Compound & System & Method & Remark & ΔE relative to AbA BcB stacking [meV per unit cell] & Perpendicular distance between facing atomic planes of neighbouring layers [angstrom] & Δφ (electrostatic potential in vacuum, above minus below) [mV] \\
\hline
bilayer of MoSSe (S-Mo-Se from the bottom) on WSe2 midway between AbA BcB and AbA CaC stacking & sites lettered from the bottom, anions in capitals, strained to a common lattice & LDA & not checked against measurements & 26.39 & 3.096 & 564.0 \\